Q: What does GGA-PBEsol give for a (001)-oriented B1 YN surface (9.8 Å thick layer)?
A: The ionization energy is 3.25 eV.

Q: What does GGA-PBEsol give for a (10-10)-oriented GaAl5N6 surface (space group P31m, no. 157) (9.4 Å thick layer)?
A: The ionization energy is 5.91 eV.

Q: What does r²SCAN+D3(BJ) give for a sheet of Sn2GeSSe5 (space group Cm, no. 8) (2 monolayers) (remark: doubtful)?
A: The ionization energy is 6.26 eV.

Task: estimate the GGA-PBE result for a (11-20)-oriented BaPbS2 surface (space group R-3m, no. 166) (8.7 Å thick layer).
Answer: ionization energy 3.94 eV

Q: What does GGA-PBE give for a (11-20)-oriented KAgIn2Se2 surface (space group P-3m1, no. 164) (8.1 Å thick layer)?
A: The ionization energy is 3.92 eV.

Task: estimate the GGA-PBEsol result for a (11-20)-oriented MgZnO2 surface (space group P3m1, no. 156) (4.9 Å thick layer).
Answer: ionization energy 5.61 eV

Q: What does optB88-vdW give for a (001)-oriented anatase-type ZrO2 surface (5.3 Å thick layer)?
A: The ionization energy is 5.85 eV.

Task: estimate the GGA-PBE result for a sheet of ZnBi2Te4 (space group R-3m) (2 layers).
Answer: ionization energy 4.77 eV

Task: estimate the r²SCAN result for a (11-20)-oriented LiAlS2 surface (space group R3m, no. 160) (11.3 Å thick layer).
Answer: ionization energy 6.23 eV

Q: What does GGA-PBE give for a (11-20)-oriented CuPt-ordered In2AsSb surface (6.7 Å thick layer)?
A: The ionization energy is 4.61 eV.

Experimentally, SiO2 (amorphous) has an ionisation energy of 9.4 eV.
Task: estimate the GGA-PBE result for the (110) surface of orthorhombic tridymite (SiO2) (space group C222_1, no. 20) (8.8 Å thick layer).
Answer: ionization energy 7.14 eV

Task: estimate the PBEsol+D3 result for the (010) surface of KNO3 phase IV (space group Pnma) (10.6 Å film).
Answer: ionization energy 5.84 eV